Simulation summary

r²SCAN+rVV10 run on N adsorbed on clean Cu(110), coverage 11.2 nm⁻², simulation cell with a 0.72 nm² cross-section parallel to the surface (remark: a rebuilt layer, which a real surface needn't reach; from a provisional projection) finished: average ICOHP(N–Cu) (added N bound to 6 Cu, one or more of which sit over 0.6 Å above it) = -2.69 eV, average order of the N–Cu bonds as given by ICOBI for introduced nitrogen (coordinated by 6 Cu, at least one exceeding its height by more than 0.6 Å) = 0.32